Simulation summary

Compound & Space group & Functional & Result \\
\hline
FeU2Se5 & C2/c & HSE06 hybrid DFT & calculated energy band gap 1.17 eV \\
monoclinic Pt2PdF9 & C2 & r2SCAN meta-GGA & maximum sphere-projected spin moment 0.85 μ_B \\